We ran LAK on r2SCAN geometries on InAs (F-43m) with Ge on 3.7% of the As sites (6.6×10²⁰ cm⁻³) (periodic array of neutral dopants, at the undoped r2SCAN+rVV10 lattice, no spin-orbit coupling) (remark: the same calculation in HSE06 missed its lab check) and found that its calculated energy gap change of the dopant-free host with an equal number of holes in a homogeneous neutralizing background is 0.006 eV, its optical bandgap increase of the undoped host with as many holes in a homogeneous neutralizing background is 0.387 eV, its hole optical effective mass (undoped host, same hole concentration, jellium background) is 0.497 m0 and its unscreened plasma energy of the undoped host at the same hole concentration with a jellium background is 1.35 eV.
We ran r²SCAN on Ru2Al3 [I4/mmm, no. 139] and found that its length of lattice vector a is 3.0771 Å and its lattice parameter c is 14.286 Å.
Experiment gives CdS (P63mc) a defect level above the valence band of 169 meV (for Na, acceptor, Cd site). When Na on Cd's site in wurtzite CdS [P63mc] is calculated with r2SCAN+rVV10 with HSE06 band edges + a polaron self-interaction correction (remark: may be too deep; a charge may not be stable; this method missed its lab check), the (0/-1) level relative to the valence band maximum is 0.32 eV and the (0/-1) level's depth below the conduction band minimum is 1.91 eV.
When the aqueous cleavage of the Si-O bond of Si(OSiH3)(CH3)2-OSiH3 (a cluster model of a low-k organosilicate) by acid hydrolysis with H3O⁺ (3 further explicit waters, etchant at 1 mol/L, associative path) is calculated with PBE0-D3(BJ)/SMD//B3LYP-D4 (remark: this method missed its lab check; in ωB97M-V/SMD it lies below a neighboring minimum, so is no barrier from that side; probably too high, as the hydronium must stay beside the bond), the Gibbs free energy of TS2 (Si–O bond cleavage) relative to the separated reactants at 25 °C is 83.9 kJ mol⁻¹.